According to RPBE, a single Mo adatom at a close-packed Mo(110) step with Sn occupying half of the edge sites in alternation (remark: the same calculation in r2SCAN+rVV10 missed its lab check on barriers; the adatom is metastable, as it's lower once it enters or rearranges the surface; the added element's arrangement is assumed) has an energy barrier for adatom hops across the upper terrace of 0.557 eV, an Ea for hopping along the step foot of 0.762 eV, an activation energy for hopping down over the step edge, starting at the upper edge of 1.937 eV, an Ehrlich–Schwoebel barrier for hopping (step-descent saddle energy minus terrace saddle energy) of 2.024 eV, a downhill exchange barrier at the step, from the upper edge of 0.643 eV and an ES barrier for descent by exchange, E_saddle(step) − E_saddle(terrace) of 0.731 eV. According to RPBE, a single Ru adatom at an Cu-decorated B step of Ru(0001) (triangular microfacet, Cu in every third edge site) (remark: the same calculation in r2SCAN+rVV10 missed its lab check on barriers; functionals disagree on its spin; the added element's arrangement is assumed) has an energy barrier for adatom hops across the upper terrace of 0.740 eV, an Ea for hopping along the step foot of 0.853 eV, an activation energy for hopping down over the step edge, starting at the upper edge of 0.683 eV, an Ehrlich–Schwoebel barrier for hopping (step-descent saddle energy minus terrace saddle energy) of 0.197 eV, a downhill exchange barrier at the step, from the upper edge of 0.269 eV and an ES barrier for descent by exchange, E_saddle(step) − E_saddle(terrace) of -0.216 eV. At the RPBE level, an isolated Rh adatom at a close-packed step edge of Ta(110) (remark: the same calculation in r2SCAN+rVV10 missed its lab check on barriers) shows an energy barrier for adatom hops across the upper terrace of 0.592 eV, an Ea for hopping along the step foot of 0.519 eV, an activation energy for hopping down over the step edge, starting at the upper edge of 1.418 eV, an Ehrlich–Schwoebel barrier for hopping (step-descent saddle energy minus terrace saddle energy) of 0.860 eV, a downhill exchange barrier at the step, from the upper edge of 1.014 eV and an ES barrier for descent by exchange, E_saddle(step) − E_saddle(terrace) of 0.456 eV. According to PBEsol, a single Cu adatom at a close-packed Cu(100) step with Ru occupying half of the edge sites in alternation (remark: the same calculation in r2SCAN+rVV10 missed its lab check on barriers; the added element's arrangement is assumed) has an energy barrier for adatom hops across the upper terrace of 0.640 eV, an Ea for hopping along the step foot of 0.337 eV, an activation energy for hopping down over the step edge, starting at the upper edge of 0.764 eV, an Ehrlich–Schwoebel barrier for hopping (step-descent saddle energy minus terrace saddle energy) of -0.085 eV, a downhill exchange barrier at the step, from the upper edge of 0.453 eV and an ES barrier for descent by exchange, E_saddle(step) − E_saddle(terrace) of -0.395 eV. According to PBEsol, a single W adatom at a triangular-microfacet step edge (B step) on the (111) face of Pt (remark: the same calculation in r2SCAN+rVV10 missed its lab check on barriers; the adatom is metastable, as it's lower once it enters or rearranges the surface) has an energy barrier for adatom hops across the upper terrace of 0.314 eV, an Ea for hopping along the step foot of 0.676 eV, an activation energy for hopping down over the step edge, starting at the upper edge of 1.352 eV, an Ehrlich–Schwoebel barrier for hopping (step-descent saddle energy minus terrace saddle energy) of 1.038 eV, a downhill exchange barrier at the step, from the upper edge of 0.241 eV and an ES barrier for descent by exchange, E_saddle(step) − E_saddle(terrace) of -0.073 eV. At the RPBE level, an isolated Al adatom at a close-packed step of the Al(100) surface (remark: the same calculation in r2SCAN+rVV10 missed its lab check on barriers) shows an energy barrier for adatom hops across the upper terrace of 0.524 eV, an Ea for hopping along the step foot of 0.259 eV, an activation energy for hopping down over the step edge, starting at the upper edge of 0.663 eV, an Ehrlich–Schwoebel barrier for hopping (step-descent saddle energy minus terrace saddle energy) of 0.141 eV, a downhill exchange barrier at the step, from the upper edge of 0.322 eV and an ES barrier for descent by exchange, E_saddle(step) − E_saddle(terrace) of -0.200 eV. According to r2SCAN+rVV10, a single Ir adatom at a B step (with a triangular microfacet), with Ru in every second site of its edge, of Ir(111) (remark: this method missed its lab check on barriers; the slab's magnetism may be an artefact; the added element's arrangement is assumed) has an energy barrier for adatom hops across the upper terrace of 0.381 eV, an Ea for hopping along the step foot of 0.969 eV, an activation energy for hopping down over the step edge, starting at the upper edge of 0.341 eV, an Ehrlich–Schwoebel barrier for hopping (step-descent saddle energy minus terrace saddle energy) of -0.227 eV, a downhill exchange barrier at the step, from the upper edge of 0.386 eV and an ES barrier for descent by exchange, E_saddle(step) − E_saddle(terrace) of -0.182 eV. According to PBEsol, an isolated Cu adatom at the A-type step (square microfacet) of Rh(111) (remark: the same calculation in r2SCAN+rVV10 missed its lab check on barriers) has an energy barrier for adatom hops across the upper terrace of 0.118 eV, an Ea for hopping along the step foot of 0.523 eV, an activation energy for hopping down over the step edge, starting at the upper edge of 0.440 eV, an Ehrlich–Schwoebel barrier for hopping (step-descent saddle energy minus terrace saddle energy) of 0.342 eV, a downhill exchange barrier at the step, from the upper edge of 0.872 eV and an ES barrier for descent by exchange, E_saddle(step) − E_saddle(terrace) of 0.774 eV.